| Crystal | System | Theory | Single-domain lattice constant a [Å] | c-axis lattice parameter (single domain) [Å] |
|---|---|---|---|---|
| the 180° domain wall on (10-10) in wurtzite Zn0.917Ca0.083O | the zigzag inversion boundary IDB*, one random arrangement of 216 sites | r²SCAN+rVV10 | 3.269 | 5.218 |